According to DFT-r2SCAN, Au2SnSb [P4/mmm, No. 123] (-0.8% [110] uniaxial strain) has a mean strain normal to the load axis of 0.149 %.
At the DFT-r2SCAN level, TaNbSi3C5 [P3m1] (-2% uniaxial strain along [1-100]) shows a mean strain normal to the load axis of 0.434 %.
According to DFT-PBEsol, lanthanum lutetium oxide (LaLuO3) [P3m1, No. 156] (+0.75% [11-20] uniaxial strain) has a mean strain normal to the load axis of -0.338 %.
At the DFT-r2SCAN level, Pt2Al3 [P-3m1, No. 164] (-1.2% [0001] uniaxial strain) shows a mean strain normal to the load axis of 0.321 %.
At the DFT-r2SCAN level, Mg2Ti4CN [P-3m1, No. 164] (-1% [0001] uniaxial strain) shows a mean strain normal to the load axis of 0.092 %.
According to DFT-r2SCAN, Tl4SnSe8 [R3m, No. 160] (-2.25% [0001] uniaxial strain) has a mean strain normal to the load axis of 0.692 %.
According to DFT-r2SCAN, W5Mo4 [I4/mmm, No. 139] (+4.5% [110] uniaxial strain) has a mean strain normal to the load axis of -1.178 %.
At the r²SCAN+D3(BJ) level, Sn2PSe2 [R-3m, No. 166] (-1.6% [11-20] uniaxial strain) shows a mean strain normal to the load axis of 0.448 %.
According to DFT-r2SCAN, Ba4Ta2O9 [P63/m, No. 176] (-2.4% [1-100] uniaxial strain) has a mean strain normal to the load axis of 0.820 %.
At the DFT-r2SCAN level, LuPt2Al2 [P4/nmm, No. 129] (-1% [110] uniaxial strain) shows a mean strain normal to the load axis of 0.310 %.
According to DFT-r2SCAN, HfCo2NiSi5 [P3m1] (+0.8% uniaxial strain along [0001]) has a mean strain normal to the load axis of -0.255 %.
According to DFT-r2SCAN, Pd2AuMg [P42/mmc] (+1.5% uniaxial strain along [110]) has a mean strain normal to the load axis of -0.475 %.